Calculated properties

orthorhombic AlCo2Ir (space group Immm, no. 71), ε_[100] = -1%, uniaxial by PBEsol => magnetization M 0.83 μ_B/atom
rhombohedral ordered In0.25Al0.75Sb (space group R3m, no. 160) by PET-OMat-S (machine-learned potential) (remark: without LO-TO splitting) => highest optical phonon frequency at Γ 313 cm^-1